Relaxed structures from a DFT study of the etch step (*Si)3SiH + NF2(g) → (*Si)3Si• + NHF2(g) (NF2• taking H) on Si(111), with one H on each top Si atom

They can include metastable forms, forms that only their symmetry keeps from distorting, and reference structures, such as a clean host or a free molecule. Many lattices were held, and may come from another functional. Learned potentials proposed many of the starting structures, and made any amorphous part.

A slab (2 F, 18 H, 1 N and 54 Si atoms, net moment 1 μB), relaxed in r2SCAN+rVV10 with the first 27 atoms held:
75
Lattice="11.531 0 0 -5.7655 9.9861 0 0 0 25" pbc="T T F"
H 1.922 1.11 6
H 5.765 1.11 6
H 9.609 1.11 6
H 0 4.438 6
H 3.844 4.438 6
H 7.687 4.438 6
H -1.922 7.767 6
H 1.922 7.767 6
H 5.766 7.767 6
Si 1.922 1.11 7.496
Si 5.765 1.11 7.496
Si 9.609 1.11 7.496
Si 0 4.438 7.496
Si 3.844 4.438 7.496
Si 7.687 4.438 7.496
Si -1.922 7.767 7.496
Si 1.922 7.767 7.496
Si 5.766 7.767 7.496
Si 0 0 8.28
Si 3.844 0 8.28
Si 7.687 0 8.28
Si -1.922 3.329 8.28
Si 1.922 3.329 8.28
Si 5.766 3.329 8.28
Si -3.844 6.657 8.28
Si 0 6.657 8.28
Si 3.844 6.657 8.28
Si 3.844 0 10.625
Si 7.688 0 10.628
Si 11.53 -0.001 10.628
Si -1.921 3.328 10.628
Si 1.921 3.328 10.628
Si 5.767 3.33 10.629
Si -3.844 6.657 10.628
Si -0.001 6.656 10.627
Si 3.843 6.656 10.629
Si 0 2.217 11.415
Si 3.845 2.218 11.409
Si 7.689 2.218 11.415
Si -1.922 5.546 11.414
Si 1.921 5.547 11.414
Si 5.766 5.549 11.417
Si -3.842 8.877 11.409
Si 0 8.876 11.41
Si 3.844 8.875 11.414
Si 0 2.216 13.766
Si 3.843 2.215 13.757
Si 7.688 2.217 13.766
Si -1.923 5.546 13.764
Si 1.919 5.547 13.764
Si 5.765 5.548 13.77
Si -3.842 8.876 13.757
Si -0.002 8.875 13.758
Si 3.843 8.875 13.764
Si 1.924 1.107 14.523
Si 5.765 1.107 14.521
Si 9.61 1.106 14.528
Si -0.001 4.435 14.525
Si 3.84 4.432 14.517
Si 7.687 4.436 14.529
Si -1.922 7.765 14.522
Si 1.918 7.767 14.522
Si 5.769 7.77 14.521
H 1.928 1.105 16.018
H 5.761 1.107 16.017
H 9.611 1.101 16.023
H 0 4.436 16.02
H 3.829 4.409 16.01
H 7.688 4.436 16.024
H -1.924 7.768 16.017
H 1.903 7.775 16.016
H 5.785 7.788 16.015
F 3.724 6.706 17.8
N 4.863 6.025 18.098
F 4.406 4.928 18.752

A slab (2 F, 18 H, 1 N and 54 Si atoms, net moment 1 μB), relaxed in r2SCAN+rVV10 with the first 27 atoms held:
75
Lattice="11.531 0 0 -5.7655 9.9861 0 0 0 25" pbc="T T F"
H 1.922 1.11 6
H 5.765 1.11 6
H 9.609 1.11 6
H 0 4.438 6
H 3.844 4.438 6
H 7.687 4.438 6
H -1.922 7.767 6
H 1.922 7.767 6
H 5.766 7.767 6
Si 1.922 1.11 7.496
Si 5.765 1.11 7.496
Si 9.609 1.11 7.496
Si 0 4.438 7.496
Si 3.844 4.438 7.496
Si 7.687 4.438 7.496
Si -1.922 7.767 7.496
Si 1.922 7.767 7.496
Si 5.766 7.767 7.496
Si 0 0 8.28
Si 3.844 0 8.28
Si 7.687 0 8.28
Si -1.922 3.329 8.28
Si 1.922 3.329 8.28
Si 5.766 3.329 8.28
Si -3.844 6.657 8.28
Si 0 6.657 8.28
Si 3.844 6.657 8.28
Si 0 0 10.627
Si 3.844 -0.001 10.628
Si 7.688 -0.001 10.628
Si -1.921 3.328 10.627
Si 1.922 3.329 10.629
Si 5.766 3.327 10.628
Si -3.843 6.659 10.626
Si 0.004 6.657 10.628
Si 3.844 6.657 10.629
Si 0.001 2.218 11.414
Si 3.844 2.218 11.413
Si 7.689 2.218 11.413
Si -1.92 5.549 11.407
Si 1.924 5.547 11.422
Si 5.768 5.548 11.41
Si -3.844 8.877 11.414
Si 0.001 8.876 11.413
Si 3.845 8.876 11.414
Si 0 2.219 13.764
Si 3.844 2.217 13.763
Si 7.689 2.218 13.763
Si -1.921 5.55 13.754
Si 1.922 5.547 13.778
Si 5.77 5.549 13.759
Si -3.844 8.877 13.765
Si 0 8.876 13.763
Si 3.845 8.876 13.764
Si 1.922 1.11 14.527
Si 5.767 1.109 14.524
Si 9.611 1.108 14.525
Si -0.006 4.438 14.524
Si 3.852 4.436 14.52
Si 7.693 4.439 14.518
Si -1.921 7.766 14.522
Si 1.923 7.77 14.529
Si 5.766 7.766 14.525
H 1.922 1.106 16.022
H 5.765 1.111 16.02
H 9.61 1.108 16.02
H -0.034 4.437 16.016
H 3.887 4.43 16.014
H 7.705 4.442 16.013
H -1.92 7.76 16.018
H 1.923 7.786 16.023
H 5.764 7.76 16.02
F 1.972 5.593 17.846
F 1.888 3.467 17.899
N 2.555 4.52 18.439

A slab (2 F, 18 H, 1 N and 54 Si atoms, net moment 1 μB), relaxed in r2SCAN+rVV10 with the first 27 atoms held:
75
Lattice="11.531 0 0 -5.7655 9.9861 0 0 0 25" pbc="T T F"
H 1.922 1.11 6
H 5.765 1.11 6
H 9.609 1.11 6
H 0 4.438 6
H 3.844 4.438 6
H 7.687 4.438 6
H -1.922 7.767 6
H 1.922 7.767 6
H 5.766 7.767 6
Si 1.922 1.11 7.496
Si 5.765 1.11 7.496
Si 9.609 1.11 7.496
Si 0 4.438 7.496
Si 3.844 4.438 7.496
Si 7.687 4.438 7.496
Si -1.922 7.767 7.496
Si 1.922 7.767 7.496
Si 5.766 7.767 7.496
Si 0 0 8.28
Si 3.844 0 8.28
Si 7.687 0 8.28
Si -1.922 3.329 8.28
Si 1.922 3.329 8.28
Si 5.766 3.329 8.28
Si -3.844 6.657 8.28
Si 0 6.657 8.28
Si 3.844 6.657 8.28
Si 0 0.001 10.628
Si 7.688 0 10.628
Si -1.92 3.328 10.628
Si 1.922 3.33 10.633
Si 5.766 3.326 10.631
Si -3.838 6.659 10.623
Si -0.001 6.66 10.626
Si 3.842 6.657 10.632
Si -1.922 9.983 10.625
Si 0.001 2.218 11.419
Si 3.843 2.214 11.414
Si 7.69 2.218 11.414
Si -1.92 5.548 11.411
Si 1.918 5.55 11.42
Si 5.771 5.55 11.404
Si -3.844 8.875 11.41
Si 0 8.877 11.413
Si 3.845 8.877 11.414
Si 0.001 2.22 13.77
Si 3.841 2.204 13.773
Si 7.69 2.218 13.764
Si -1.917 5.549 13.76
Si 1.907 5.557 13.783
Si 5.782 5.557 13.76
Si -3.843 8.876 13.759
Si 0 8.876 13.762
Si 3.843 8.878 13.764
Si 3.851 4.441 14.417
Si 1.916 1.102 14.536
Si 5.771 1.106 14.529
Si 9.612 1.109 14.529
Si -0.007 4.435 14.542
Si 7.695 4.436 14.523
Si -1.922 7.766 14.523
Si 1.922 7.777 14.535
Si 5.766 7.772 14.527
H 1.915 1.074 16.027
H 5.772 1.104 16.024
H 9.608 1.107 16.023
H -0.03 4.44 16.034
H 7.694 4.44 16.018
H -1.923 7.766 16.018
H 1.918 7.794 16.028
H 5.768 7.766 16.022
H 3.632 4.47 16.935
F 2.236 3.332 17.466
F 2.255 5.523 17.663
N 3.083 4.399 17.823

A slab (2 F, 18 H, 1 N and 54 Si atoms, net moment 1 μB), relaxed in r2SCAN+rVV10 with the first 27 atoms held:
75
Lattice="11.531 0 0 -5.7655 9.9861 0 0 0 25" pbc="T T F"
H 1.922 1.11 6
H 5.765 1.11 6
H 9.609 1.11 6
H 0 4.438 6
H 3.844 4.438 6
H 7.687 4.438 6
H -1.922 7.767 6
H 1.922 7.767 6
H 5.766 7.767 6
Si 1.922 1.11 7.496
Si 5.765 1.11 7.496
Si 9.609 1.11 7.496
Si 0 4.438 7.496
Si 3.844 4.438 7.496
Si 7.687 4.438 7.496
Si -1.922 7.767 7.496
Si 1.922 7.767 7.496
Si 5.766 7.767 7.496
Si 0 0 8.28
Si 3.844 0 8.28
Si 7.687 0 8.28
Si -1.922 3.329 8.28
Si 1.922 3.329 8.28
Si 5.766 3.329 8.28
Si -3.844 6.657 8.28
Si 0 6.657 8.28
Si 3.844 6.657 8.28
Si -0.001 0 10.628
Si 7.689 0 10.628
Si -1.921 3.329 10.628
Si 1.922 3.328 10.628
Si 5.768 3.33 10.628
Si -3.843 6.657 10.628
Si 0.002 6.656 10.628
Si 3.844 6.658 10.63
Si -1.921 9.985 10.625
Si 0.001 2.218 11.415
Si 3.845 2.217 11.407
Si 7.69 2.219 11.414
Si -1.92 5.547 11.414
Si 1.924 5.547 11.417
Si 5.766 5.548 11.417
Si -3.843 8.877 11.409
Si 0.001 8.876 11.408
Si 3.845 8.876 11.418
Si 0.001 2.217 13.766
Si 3.844 2.213 13.754
Si 7.689 2.217 13.764
Si -1.921 5.547 13.765
Si 1.922 5.547 13.769
Si 5.767 5.546 13.77
Si -3.842 8.876 13.757
Si -0.001 8.875 13.756
Si 3.845 8.875 13.771
Si 1.924 1.106 14.522
Si 5.766 1.106 14.519
Si 9.611 1.108 14.529
Si 0.001 4.436 14.527
Si 3.844 4.429 14.519
Si 7.69 4.436 14.527
Si -1.921 7.767 14.521
Si 1.918 7.768 14.524
Si 5.771 7.767 14.526
H 1.93 1.105 16.017
H 5.762 1.104 16.015
H 9.61 1.11 16.024
H 0.001 4.437 16.023
H 3.844 4.396 16.013
H 7.691 4.436 16.023
H -1.919 7.772 16.016
H 1.894 7.781 16.018
H 5.795 7.78 16.02
N 3.838 6.579 17.74
F 2.766 5.924 18.256
F 4.894 5.907 18.267

A slab (2 F, 18 H, 1 N and 54 Si atoms, net moment 1 μB), relaxed in r2SCAN+rVV10 with the first 27 atoms held:
75
Lattice="11.531 0 0 -5.7655 9.9861 0 0 0 25" pbc="T T F"
H 1.922 1.11 6
H 5.765 1.11 6
H 9.609 1.11 6
H 0 4.438 6
H 3.844 4.438 6
H 7.687 4.438 6
H -1.922 7.767 6
H 1.922 7.767 6
H 5.766 7.767 6
Si 1.922 1.11 7.496
Si 5.765 1.11 7.496
Si 9.609 1.11 7.496
Si 0 4.438 7.496
Si 3.844 4.438 7.496
Si 7.687 4.438 7.496
Si -1.922 7.767 7.496
Si 1.922 7.767 7.496
Si 5.766 7.767 7.496
Si 0 0 8.28
Si 3.844 0 8.28
Si 7.687 0 8.28
Si -1.922 3.329 8.28
Si 1.922 3.329 8.28
Si 5.766 3.329 8.28
Si -3.844 6.657 8.28
Si 0 6.657 8.28
Si 3.844 6.657 8.28
Si -0.001 0 10.628
Si 3.843 -0.001 10.624
Si 7.689 0 10.628
Si -1.921 3.329 10.628
Si 1.922 3.33 10.628
Si 5.767 3.33 10.628
Si -3.843 6.657 10.628
Si 0.002 6.656 10.628
Si 3.845 6.658 10.63
Si 0.001 2.219 11.415
Si 3.845 2.217 11.406
Si 7.69 2.219 11.414
Si -1.92 5.548 11.415
Si 1.924 5.548 11.418
Si 5.767 5.549 11.417
Si -3.843 8.877 11.409
Si 0 8.877 11.407
Si 3.845 8.876 11.418
Si 0.001 2.218 13.766
Si 3.844 2.213 13.752
Si 7.689 2.218 13.764
Si -1.92 5.547 13.765
Si 1.923 5.548 13.772
Si 5.768 5.546 13.769
Si -3.843 8.875 13.757
Si -0.002 8.877 13.753
Si 3.845 8.876 13.771
Si 1.925 1.106 14.521
Si 5.766 1.107 14.519
Si 9.611 1.109 14.529
Si 0.002 4.437 14.529
Si 3.846 4.428 14.517
Si 7.69 4.436 14.527
Si -1.921 7.767 14.52
Si 1.917 7.772 14.523
Si 5.771 7.767 14.527
H 1.931 1.105 16.016
H 5.76 1.107 16.014
H 9.611 1.11 16.024
H 0.001 4.437 16.024
H 3.849 4.385 16.01
H 7.69 4.436 16.022
H -1.919 7.772 16.016
H 1.885 7.794 16.015
H 5.794 7.777 16.021
N 3.727 6.589 17.721
F 2.571 5.966 18.068
F 4.677 5.86 18.361
